Simulation summary

Re at the Σ3 (111)[1-10] symmetric tilt grain boundary in bcc W, one solute atom per 0.70 nm²; DFT (r2SCAN) (remark: not checked against measurements); E(solute at its most stable site on either fracture surface) − E(solute on a substitutional site in bulk W) -0.60 eV